Computed values

S2W, S recoil, 2H stacking, CN = 3 (W), N = 150 atoms, T = 0 K, lattice from r2SCAN+rVV10, recoil tilted ~3° from [10-10], 65° from the vector to a bonded atom, impact parameter b = 1.4 Å for the W 3.7 Å downrange / r2SCAN molecular dynamics / peak kinetic energy of the most energetic secondary recoil for a primary recoil of 6.91 eV: 1.0 eV / peak kinetic energy of the most energetic secondary recoil for a primary recoil of 9.95 eV: 1.2 eV / peak kinetic energy of the most energetic secondary recoil for a primary recoil of 11.9 eV: 1.1 eV / peak kinetic energy of the most energetic secondary recoil for a primary recoil of 14.3 eV: 2.3 eV / peak kinetic energy of the most energetic secondary recoil for a primary recoil of 17.2 eV: 5.5 eV / peak kinetic energy of the most energetic secondary recoil for a primary recoil of 20.6 eV: 4.2 eV
GaN (P63mc), recoiling Ga atom, wurtzite structure, bonded to 4 N, 192-atom cell at 0 K, kicked about 3° off [11-20], 33° from pointing at a bonded neighbour, on a line that passes 0.2 Å from the Ga atom 3.2 Å ahead / r2SCAN molecular dynamics / peak kinetic energy of the most energetic secondary recoil for a primary recoil of 11.9 eV: 2.0 eV / peak kinetic energy of the most energetic secondary recoil for a primary recoil of 14.3 eV: 2.8 eV / peak kinetic energy of the most energetic secondary recoil for a primary recoil of 17.2 eV: 3.8 eV / peak kinetic energy of the most energetic secondary recoil for a primary recoil of 20.6 eV: 5.3 eV / peak kinetic energy of the most energetic secondary recoil for a primary recoil of 24.8 eV: 7.2 eV / peak kinetic energy of the most energetic secondary recoil for a primary recoil of 29.7 eV: 9.6 eV
AlAs (F-43m), Al recoil, primary knock-on atom with 4 bonds to As, initial velocity along [0.27 -0.77 1], 48° from head-on with a bonded neighbor, aimed 1.0 Å wide of the Al atom 3.9 Å ahead, 144-atom system at 0 K / r2SCAN molecular dynamics / peak kinetic energy of the most energetic secondary recoil for a primary recoil of 6.91 eV: 1.3 eV / peak kinetic energy of the most energetic secondary recoil for a primary recoil of 8.29 eV: 1.0 eV / peak kinetic energy of the most energetic secondary recoil for a primary recoil of 9.95 eV: 1.5 eV / peak kinetic energy of the most energetic secondary recoil for a primary recoil of 10.9 eV: 0.7 eV / peak kinetic energy of the most energetic secondary recoil for a primary recoil of 11.9 eV: 0.7 eV
InP (F-43m), recoiling In atom, bonded to 4 P, 144-atom cell at 0 K, kicked about 3° off [111], 3° from pointing at a bonded neighbour, on a line that passes 0.1 Å from the P atom 2.5 Å ahead / r2SCAN molecular dynamics / peak kinetic energy of the most energetic secondary recoil for a primary recoil of 6.91 eV: 3.1 eV / peak kinetic energy of the most energetic secondary recoil for a primary recoil of 8.29 eV: 3.9 eV / peak kinetic energy of the most energetic secondary recoil for a primary recoil of 9.95 eV: 4.8 eV / peak kinetic energy of the most energetic secondary recoil for a primary recoil of 10.9 eV: 5.3 eV / peak kinetic energy of the most energetic secondary recoil for a primary recoil of 11.9 eV: 5.9 eV
AlF3, Al recoil, α-AlF3, 6 F neighbours, 176-atom supercell at 0 K, PKA direction [0.3 0.7 -1 0.59], 9° from the closest bond direction, impact parameter 0.3 Å with the F atom 1.8 Å ahead / r2SCAN molecular dynamics / peak kinetic energy of the most energetic secondary recoil for a primary recoil of 11.9 eV: 6.3 eV / peak kinetic energy of the most energetic secondary recoil for a primary recoil of 17.2 eV: 9.8 eV / peak kinetic energy of the most energetic secondary recoil for a primary recoil of 20.6 eV: 11.9 eV / peak kinetic energy of the most energetic secondary recoil for a primary recoil of 24.8 eV: 14.9 eV / peak kinetic energy of the most energetic secondary recoil for a primary recoil of 29.7 eV: 18.1 eV / peak kinetic energy of the most energetic secondary recoil for a primary recoil of 35.7 eV: 22.4 eV